Computed values

Calculations on rhombohedral PdTe(11-20) (R3m, rhombohedral) (slab thickness = 16.6 Å) with vdW-DF-cx (remark: doubtful: it includes the strain energy of another functional's geometry) yield a surface formation energy of 0.70 J/m2.

Calculations on an Os-on-Fe substitution in cubic Ba2RuFeO6 (Fm-3m, cubic) (on 1 of 4 sublattice sites) with v2-sregTM (remark: not the ground state; doubtful) yield an average DOS within approximately ±0.4 eV of the Fermi level of 0.341 states/eV per atom, a spin polarization near the Fermi level of -13.54 %, a total magnetization of the cell of 22.41 Bohr magnetons and a maximum local spin moment of 3.812 Bohr magnetons.